Calculated properties

When a two-dimensional (2D) nanosheet of WO2F2 (tungsten difluoride dioxide) is calculated with PBEsol, the lattice parameter a is 3.799 Å, the average nearest-neighbour interatomic distance is 1.924 Å, the distance between the outermost atomic planes is 3.533 Å and the average nearest-neighbor distance around W (CN = 2) is 1.766 Å. When Ta substituting for Sn in stannite Cu2HgSnSe4 in I-42m (1 in 4) is calculated with AM05, the calculated occupied-unoccupied gap is 0.000 eV. When a (11-20) slab of AuAgCa2As2 in P-6m2, #187 (film 8.8 angstroms in thickness) is calculated with MS0 (remark: doubtful: it includes the strain energy of another functional's geometry), the surface energy γ is 0.88 J/m2. We ran r²SCAN+SOC on a (110) slab of Au2RhSc3 in P4/mmm, #123 (film 9.3 angstroms in thickness) (remark: doubtful) and found that its density of states within about 0.2 eV of the Fermi energy is 0.650 states/eV per atom. We ran HSE03 on the (110) surface of Zr3ZnO in Cmcm (12.9 Å film) (remark: doubtful: it includes the strain energy of another functional's geometry) and found that its surface energy γ is 1.90 J/m2. When IrY3O7 in C222_1, #20 is calculated with HSE06 (remark: not the ground state), the maximum site-projected spin moment is 1.312 μB. We ran TPSSh on a Se-on-O substitution (10-fold site) in alpha-strontium uranate (1 out of 16) and found that its calculated largest spacing between adjacent energy levels near the Fermi level is 2.508 eV and its calculated occupied-unoccupied gap is 2.508 eV. We ran r²SCAN on a (001) slab of Ru6WTi5 in Immm, #71 (film 19.4 angstroms in thickness) and found that its average nearest-neighbour interatomic distance is 2.607 Å, its slab thickness between the outermost nuclei is 17.64 Å and its minimum distance between any two atoms is 2.471 Å. We ran LDA on infinite-layer CuSrO2 and found that its density of states within about 0.4 eV of the Fermi energy is 0.217 states/eV per atom. When a neutral Te vacancy in Ag3Te in Pm-3m, #221 (32-atom simulation cell, Ag-rich chemical potentials) is calculated with PBEsol (remark: doubtful), the formation enthalpy is 1.28 eV. Measurements on undoped Mg2CoH5 (P4/nmm) find a band gap of 2.0 eV (empty Mg p-states to valence band edge, X-ray absorption and emission). When a neutral H vacancy (site 2 of 2) in Mg2CoH5 in P4/nmm (32-atom cell) is calculated with r²SCANh (remark: doubtful: the run may have ended in a false, metastable or unconverged electronic or spin state), the calculated largest spacing between adjacent energy levels near the Fermi level is 0.468 eV, the calculated occupied-unoccupied gap is 0.000 eV, the net magnetic moment of the simulation cell (spin only) is 0.250 μB and the maximum site-projected spin moment is 0.314 μB. When Hg3S2Se in Cc is calculated with HSE06, the calculated lowest direct band-gap energy E_dir is 0.181 eV. We ran PBEsol on the (101) surface of AgAlSe2 in P42/m (4.3 Å film) and found that its electron affinity is 3.52 eV. We ran LDA on S substituting for C in Hf2Ti2CN3 in P4/mmm (1 in 4) (remark: doubtful: it includes the strain energy of another functional's geometry) and found that its substitution energy is 0.03 eV. When the (110) surface of Li3SbO4 in P2/c (7.6 Å film) is calculated with EV93, the ionization potential is 4.13 eV. When a Hf-on-Sc substitution in InSc in P4/mmm, #123 (1 out of 16) is calculated with r²SCAN, the lattice parameter a is 3.219 Å, the c-axis length is 4.283 Å, the mean distance between the dopant and its 12 nearest neighbours is 3.144 Å and the lattice volume change on a per-atom basis is -0.368 %. We ran PBEsol on a neutral Sc vacancy (site 2 of 6) in GaSc6YN8 in Pmm2, #25 (32-atom supercell, referenced to the pure elements) and found that its formation enthalpy is 9.42 eV. When KFr3BrCl3 in Amm2, #38 is calculated with r²SCAN, the bulk elastic modulus is 14 GPa. We ran MS-PBEl on Al5NiPt3 in P3m1, #156 and found that its density of states within about 0.4 eV of the Fermi energy is 0.522 states/eV per atom. We ran r²SCAN+rVV10 on a neutral Tl vacancy in FeTl2LiF6 in Fm-3m, #225 (40-site supercell) (remark: doubtful: the moment doesn't fit the electron count, so bands are partly filled on this k-mesh) and found that its net magnetic moment of the simulation cell (spin only) is 19.68 μB and its maximum site-projected spin moment is 4.156 μB. We ran PET-OMAD-S (machine-learned potential) on a Sb-on-Se substitution in Sn3TiS6Se2 in C2, #5 (1 out of 4) and found that its substitution energy is 1.08 eV. We ran HSE06 on a neutral Se vacancy (site 2 of 2) in ordered ZnS0.5Se0.375Te0.125 in Pmm2, #25 (32-site supercell) and found that its average outward displacement of the defect's nearest neighbors is -0.178 Å and its largest atomic shift in the host crystal is 0.675 Å. We ran SevenNet-0 (machine-learned potential) on neutral antisite S on the Te sublattice (site 1 of 2) in ordered ZnS0.625Se0.125Te0.25 in P3m1, #156 (64-atom supercell, referenced to the pure elements) and found that its formation enthalpy is -0.88 eV. When neutral antisite Cu on the Co sublattice in CuCo2Ta in P4/mmm, #123 (32-site supercell) is calculated with HISS, the density of states within about 0.4 eV of the Fermi energy is 0.275 states/eV per atom.